Calculated properties

Compound  System  Method  Result
gas-phase Al(CH3)3 + CH3 → Al(CH2)(CH3)2 + CH4 abstraction transition state  doublet path  ωB97X-D3(BJ)  length of the breaking C–H bond 1.30 angstrom; C–H Mayer BO (bond being broken) 0.56; C···H separation in the nascent bond 1.42 angstrom; Mayer bond index for the forming C-H bond 0.47
gas-phase oxidative addition WCp2 + CH4 → WH(CH3)Cp2  -  ωB97X-D3(BJ)  product C-H distance for the bond that was broken 2.47 angstrom; MBO(C···H) for the cleaved bond in the product 0.00; newly formed W–C bond distance in the product 2.24 angstrom; Mayer bond order between the newly bonded W and C atoms in the product 0.98; newly formed W–H bond distance in the product 1.70 angstrom; Mayer bond order between the newly bonded W and H atoms in the product 0.89